DFT results

1. S3 Se1 Te2 Zr3 (Cm, monoclinic), biaxial ε∥ = +1.5%, (001) plane: HSE06+D3(BJ) computed Eg (direct) 1.042 eV
2. ZnB2O4 (C2/c): r²SCAN computed Eg (direct) 5.426 eV
3. F3 Sb1 (Ama2, orthorhombic), under an applied pressure of 2 GPa: DD-RSH-CAM computed Eg (direct) 7.873 eV
4. Al1 N4 Sc3 (Pm-3m, cubic): B3LYP computed Eg (direct) 1.907 eV